MgPb2SSe2 (No. 156) by PET-OMat-S (machine-learned potential) (remark: without LO-TO splitting) → top optical phonon 229 cm-1